Ca$_{3}$MgCuSe$_{5}$ (space group Imm2)
functional: PBEsol
ΔE$_{f}$: -1.36 eV/atom

NbAu$_{2}$ (space group Cmcm)
functional: SOGGA
remark: doubtful: it includes the strain energy of another functional's geometry
ΔE$_{f}$: -0.13 eV/atom

Ca$_{3}$Mg$_{2}$Al (space group P4/mmm)
functional: HSE06
remark: doubtful: it includes the strain energy of another functional's geometry
ΔE$_{f}$: -0.11 eV/atom

Ti$_{8}$Mn$_{2}$CoRh$_{5}$ (space group I4/mmm)
functional: r2SCAN
remark: doubtful: it includes the strain energy of another functional's geometry
ΔE$_{f}$: -0.64 eV/atom